Calculated properties

Ir6GeP2 (space group Immm) | r²SCAN | net magnetization 0.0 Bohr magnetons per atom
TcIrB4 (space group Pmma) | r²SCAN+rVV10 | net magnetization 0.0 Bohr magnetons per atom
CsAu2F7 (space group Aea2) | r²SCAN | net magnetization 0.0 Bohr magnetons per atom
NbOBrCl (space group C2) | r²SCAN | net magnetization 0.0 Bohr magnetons per atom